Calculated properties

crystal  space group  functional  remark  result
RbYIn2I6  R3  HISS  -  theoretical band gap 3.05 eV
Pd6GeSi2  P-62m  SevenNet-0 (machine-learned potential)  doubtful: it relaxed to a cell whose proportions differ from the given one's by over 8%  volume 15.0 Å³ per atom
ordered In0.2Al0.8Sb0.4P0.6  Cm  DFT (PBEsol)  -  bulk modulus 67 GPa
Al3B2P3As2  R3m  HSEsol  -  lowest optical phonon at the zone centre (negative if imaginary) 67.28 cm⁻¹